[r2SCAN] ScRh3 [Pm-3m]: resistivity at 300 K = 14.0 μΩ cm
[r2SCAN] LaRhSi [P213]: resistivity at 300 K = 73.0 μΩ cm
[PBEsol + spin-orbit coupling] BaPtSb [P-6m2, hexagonal]: resistivity at 300 K = 56.0 μΩ cm
[PBEsol + spin-orbit coupling] NiBi₂ [C2/m, monoclinic]: resistivity at 300 K = 47.0 μΩ cm